Calculations on monoclinic Cd3 Se4 Zn1 [Pm, No. 6] with LDA yield an average electron effective mass of 0.04 m_0.
Calculations on hexagonal In4 S1 Se3 [P-6m2, No. 187] with PBE+D3(BJ) yield an average electron effective mass of 0.08 m_0.
Calculations on monoclinic ZrO2 [P21/c] (+0.8% biaxial strain in the (010) plane) with rev-vdW-DF2 (remark: doubtful) yield an average electron effective mass of 1.74 m_0.
With r2SCAN, we obtain for rhombohedral Al5 As4 P1 [R3m, No. 160] an average electron effective mass of 0.32 m_0.
With AM05, we obtain for rhombohedral Al1 As4 Ga6 P3 [R3m, No. 160] an average electron effective mass of 0.18 m_0.
With PBE, we obtain for orthorhombic Cl5 I1 Na6 [Cmmm, No. 65] an average electron effective mass of 0.37 m_0.
With PBE, we obtain for monoclinic Al1 In3 O6 [Cm, No. 8] an average electron effective mass of 0.19 m_0.
Calculations on hexagonal H6 In1 O6 Y1 [P-6, No. 174] with PBEsol yield an average electron effective mass of 0.37 m_0.
Calculations on Ba2CaSn3O9 [P-3m1] (on the lattice of Ba2CaTi3O9) with r2SCAN yield an average electron effective mass of 0.27 m_0.
With PBEsol+D3(BJ), we obtain for 3R-tungsten(IV) sulfide [R3m, No. 160] (-1.5% (0001) biaxial strain) an average electron effective mass of 0.43 m_0.
With GLLB-SC, we obtain for beta-trigermanium tetranitride (+2.25% [1-100] uniaxial strain) an average electron effective mass of 0.25 m_0.
With r2SCAN, we obtain for rhombohedral Ga1 O3 Sc1 [R32, No. 155] an average electron effective mass of 0.50 m_0.
With PBE, we obtain for trigonal Ge2 Hf1 O8 Si1 [P3, No. 143] (-1.2% (0001) biaxial strain) an average electron effective mass of 0.71 m_0.
With PBEsol, we obtain for tetragonal O6 Sn1 Sr1 Ti2 [P4/mmm, No. 123] (remark: doubtful) an average electron effective mass of 0.60 m_0.
Calculations on NaLiBi2O6 [R3] with r2SCAN yield an average electron effective mass of 0.57 m_0.
With mBJ, we obtain for tetragonal Ga6 N8 Si1 Zn1 [P-42m, No. 111] an average electron effective mass of 0.25 m_0.
Calculations on orthorhombic Mo1 S8 W3 [Imm2, No. 44] (-1% (010) biaxial strain) with GFN1-xTB (tight binding) (remark: doubtful) yield an average electron effective mass of 1.38 m_0.
Calculations on tetragonal Bi2 S2 Te1 [I4_1md, No. 109] with LDA yield an average electron effective mass of 0.25 m_0.
With PBEsol, we obtain for tetragonal C1 I4 Mg4 [I4/mmm, No. 139] (remark: doubtful: the gap is so narrow that the bands may be inverted) an average electron effective mass of 0.08 m_0.
Calculations on monoclinic ruthenium tetraoxide [C2/c, No. 15] (+1.5% (100) biaxial strain) with LDA (remark: doubtful: the result may have an error that comes from the set-up or the analysis) yield an average electron effective mass of 1.82 m_0.
With PBE, we obtain for orthorhombic Al1 In2 N5 Y2 [Imm2, No. 44] an average electron effective mass of 0.19 m_0.
Calculations on alpha-stannous selenide (+0.75% [010] uniaxial strain) with LDA (VWN) yield an average electron effective mass of 0.14 m_0.
Calculations on hexagonal gallium monosulfide [P6_3mc, No. 186] (shear strain of +3.38% between the [1-100] and [11-20] directions) with optB88-vdW yield an average electron effective mass of 0.44 m_0.
Calculations on monoclinic Bi1 Mg1 Sb1 Se4 [C2/m, No. 12] (+1% [100] uniaxial strain) with PBEsol (remark: doubtful: the differences between the cells may be largely numerical noise or rounding) yield an average electron effective mass of 0.27 m_0.
Calculations on Sr2ZrPbO6 [P4/mmm] with PBEsol yield an average electron effective mass of 0.23 m_0.
With PBEsol, we obtain for tetragonal I2 Li4 Pb1 Se2 [P4/mmm, No. 123] an average electron effective mass of 0.25 m_0.
Calculations on rhombohedral Br1 Cl1 Li1 Na1 [R3m, No. 160] with LDA (VWN) yield an average electron effective mass of 0.37 m_0.
Calculations on rhombohedral Ge1 Si1 [R-3m, No. 166] (+0.5% [0001] uniaxial strain) with revPBE yield an average electron effective mass of 0.20 m_0.
Calculations on tetragonal In1 P1 S4 [I-4, No. 82] with AM05 yield an average electron effective mass of 0.41 m_0.
Calculations on rhombohedral boron subphosphide [R-3m, No. 166] with PBE yield an average electron effective mass of 0.38 m_0.
Calculations on monoclinic Bi4 Ca1 Mg4 Yb1 [C2/m, No. 12] (cell parameters taken from SrYbMg4Bi4) with PBEsol yield an average electron effective mass of 0.03 m_0.
With LDA, we obtain for triclinic O6 Se1 Sn3 [P-1, No. 2] an average electron effective mass of 0.65 m_0.